Simulation summary

formula	symmetry	system	theory	result
KNaSbOF5	P4212	(101) surface	r2SCAN meta-GGA	surface formation energy 0.24 J m⁻²
Pa3Si	Pm-3m	-	DFT (PBEsol)	formation energy per atom -0.34 eV atom⁻¹